Compound	Space group	Case	Functional	Result
ruthenium metal (Ru)	#194	Ta_Ru-C_i pair, 96-site supercell	r2SCAN	Ta–C distance in the lowest-energy configuration found 2.12 Å
the transition state of the gas-phase protolysis Ta(CH3O)2(CH3)Cl2 + CH3OH → Ta(CH3O)3Cl2 + CH4	-	singlet path	ωB97X-D3(BJ)	interatomic distance R(Ta-C) of the cleaving bond 2.39 Å; MBO of the breaking Ta–C bond 0.65; interatomic distance R(H-O) of the cleaving bond 1.20 Å; MBO of the breaking H–O bond 0.45; forming Ta–O bond length 2.12 Å; Ta–O Mayer bond order (forming bond) 0.55